{"formula": "NaTlMoCl6", "sg": "P-31c", "xc": "r2SCAN+U+rVV10 shifted to the HSE06 gap", "refractive index at 589 nm (E ⊥ c)": 1.99, "refractive index along the c axis at 589 nm": 2.08}